{"compound": "HfZr2PbO8", "space_group": "I-42m", "method": "DFT-PBEsol", "remark": "doubtful: the cell and its end members may not have kept one structure", "mixing energy relative to Zr3PbO8 and Hf3PbO8 in the I-42m structure [meV/atom]": -1.211}
{"compound": "Hf2ZrPbO8", "space_group": "I-4", "method": "DFT-PBEsol", "remark": "doubtful: the cell and its end members may not have kept one structure", "mixing energy relative to Zr3PbO8 and Hf3PbO8 in the I-42m structure [meV/atom]": -0.571}